When the reaction B-C + H2O → B-OH + H-C of one molecule with one B-C bond in amorphous SiBCN with 8% H (modelled as Si28B24N54C8H10) (at one 1.59 Å bond picked for a low transition state, with the attacked B bonded to 2 N and 1 C, and the leaving C to 3 B and 1 Si at angles of 99°, 116° and 126° to the bond) is calculated with r2SCAN+rVV10 (remark: this method missed its lab check on reaction energies; the glass is a bond-switching model; this glass's gap and easiest reactions may be those of defects), the Gibbs free energy of reaction at 25 °C with each gas at 1 bar is -1.23 eV, the Gibbs free energy of reaction at 400 °C with each gas at 1 bar is -0.58 eV and the Gibbs free energy of reaction at 900 °C with each gas at 1 bar is 0.27 eV.